Calculated properties

formula  space group  method  remark  highest zone-center phonon [cm-1]
SnNbSSe3  P3m1, trigonal  optB88-vdW  without LO-TO splitting  307